{"formula": "cubic nickel", "sg": "Fm-3m, no. 225", "case": "boron diffusing interstitially, ferromagnetic phase, highest saddle-point configuration of the 3D diffusion pathway, 6 Ni in the first shell of B", "xc": "RPBE", "shortest B-Ni interatomic distance [Å]": 1.76, "shortest distance from B to any Ni site of the undistorted host lattice [Å]": 1.26, "boron hopping distance [Å]": 2.51}